First-principles data

compound & space group & system & theory & remark & result \\
\hline
H-terminated Ge(001)-(2×1) & - & reaction H* + H* → H2(g) (recombinative desorption) at the two atoms of one dimer (Ge-H and Si-H), surface supercell of 2.56 nm² & transition-state theory on HSE06-D3(BJ)//r²SCAN+rVV10 & r2SCAN+rVV10 missed its lab check on barriers; a higher saddle may lie on the way; other bonds change too; the surface rearranged as it relaxed & log10 of k in 1/s for the activated step at a temperature of 300 °C -5.4; log10 of k in 1/s for the activated step at a temperature of 400 °C -2.6; log10 of k in 1/s for the activated step at a temperature of 500 °C -0.5 \\
gaseous Ti(SiH3)(OMe)3 & - & name: trimethoxo(silyl)titanium & ωB97M-V//ωB97X-D3(BJ) & - & energy of the rearranged cation relative to the cation at the neutral geometry -2.53 eV \\
SiCl2I2(ads) → SiCl2I(ads) + I(ads) on Si-terminated RhSi(011) (MnP type, axes b < a < c) & - & - & harmonic transition-state theory on RPBE//rev-vdW-DF2 & the reactant is unbound in this method, so this means little & 200 °C forward rate constant, log10(k/s⁻¹) 10.3; 300 °C forward rate constant, log10(k/s⁻¹) 10.7; 400 °C forward rate constant, log10(k/s⁻¹) 11.0 \\
the gas-phase dissociative electron attachment e⁻ + Hguan → CH3CHNHC(N(CH3)2)NCH(CH3)2 + CH3⁻ & - & parent molecule: N,N'-diisopropyl-N'',N''-dimethylguanidine & ωB97M-V//ωB97X-D3(BJ) & not checked against measurements & thermochemical threshold Eth(0 K) 3.46 eV \\
a-InGaZnO (In:Ga:Zn = 4:2:3) & - & Zn atom (bonded to 4 O; to 5 O without the defect; 3.46 Å from the defect) at an O vacancy holding two H (charge +2; as one H on metal and a hydroxyl; the missing O was bonded to 1 In, 1 Ga and 2 Zn; nearest metals Ga at 1.8 Å, Zn at 2.1 Å, In at 2.5 Å, Zn at 2.9 Å and Zn at 3.5 Å) & r2SCAN & such values missed their lab check; a learned potential made the glass & ⁶⁷Zn quadrupolar coupling constant C_Q 11.3 MHz; EFG tensor asymmetry 0.55 \\
alpha-quartz SiO2 & P3221 & Zn on Si's site, charge -1, spin 1/2, about C2 symmetry, nucleus: O with 2 Si at 1.61 to 1.62 Å, 2.69 Å from the atom with the most spin, mean of 2 alike & r²SCAN on HSE06 geometries & in a test radical the isotropic part was over 25% off the all-electron value & ¹⁷O isotropic hyperfine coupling constant -1.23 MHz; axial component of the ¹⁷O hyperfine tensor, (A∥ − A_iso)/2 -1.66 MHz \\
a-Ga-Zn-O (cation ratio Ga:Zn = 1:2) & - & Zn atom (bonded to 4 O; 2.52 Å from the defect) at an O vacancy holding one H (charge +1; as H on metal; the missing O was bonded to 4 Zn; nearest metals Zn at 1.8 Å, Zn at 2.0 Å, Zn at 2.5 Å, Zn at 3.0 Å and Ga at 3.0 Å) & HSE06 on r²SCAN geometries & such values missed their lab check; a learned potential made the glass & ⁶⁷Zn quadrupolar coupling constant C_Q 32.7 MHz \\
B2 AuZn & Pm-3m & - & r2SCAN & not checked against measurements; the phonons aren't converged; the lattice has imaginary phonons at 295 K in one or more functionals & electron-phonon coupling constant λ 0.752; transport lambda from the Eliashberg transport spectral function, 2∫α²_trF(ω)/ω dω 0.942; logarithmic average phonon frequency ω_log 4.59 meV \\
cubic Al2Lu & Fd-3m & interstitial Lu (Lu_i) & r2SCAN & not checked against measurements; its lowest form is Lu on Al's site plus Al interstitial; a lower path may exist & migration volume -6.1 Å^3; Vineyard attempt frequency 5.1 THz; magnitude of the imaginary frequency at the saddle point 0.8 THz \\
gas-phase dissociation InMe2(CH2tBu)⁺ → InMe2 + CH2tBu⁺ (rearranged) & - & - & ωB97M-V//ωB97X-D3(BJ) & not checked against measurements & E_diss at 0 K 1.44 eV \\
H at an interstitial site in a-InGaZnO4 & - & average over sites & HISS & a learned potential made the glass; not checked against measurements; in r2SCAN it would probably ionise first at some sites & min. hopping barrier (single hop), H moving among metals, charge state -1 0.86 eV \\
tetragonal P42/nmc HfO2 with Gd substituting 12.5% of the cation sites and charge-compensating vacancies on 3.12% of the O sites & - & εxx = εyy = +2% referred to the polar phase's (001) plane, this phase's own lowest-energy orientation, one SQS realization, Hf28Gd4O62 & r²SCAN+rVV10 & the tetragonal cell is distorted, and is tetragonal only on average & average QTAIM atomic charge of Gd 2.21 e; average QTAIM atomic charge of Hf 2.72 e; average QTAIM atomic charge of O -1.37 e \\